We ran r2SCAN+rVV10 on one Mg adatom at the A step of Ag(111), the step with a square microfacet (remark: this method missed its lab check on barriers) and found that its upper-terrace diffusion barrier (hopping) is 0.043 eV, its ledge diffusion barrier, hopping at the foot of the step is 0.228 eV, its barrier for adatom descent by rolling over the step edge, from the upper-edge site is 0.332 eV, its Ehrlich-Schwoebel (ES) barrier, hopping mechanism, as descent saddle minus terrace saddle is 0.320 eV, its step-down diffusion barrier via atomic exchange, relative to the upper-edge site is 0.285 eV and its Ehrlich–Schwoebel barrier for exchange (step-descent saddle energy minus terrace saddle energy) is 0.273 eV.